Calculations on a parallel bilayer of Bi2Se3 on InSe in AbbA AbCaB stacking (sites lettered from the bottom, anions in capitals, strained to a common lattice) with LDA (remark: not checked against measurements) yield an energy relative to AbbA BcAbC stacking of 97.22 meV per unit cell, an interlayer spacing between the facing atomic planes of 3.559 Å and an electrostatic potential step (vacuum above minus below) of -48.8 mV.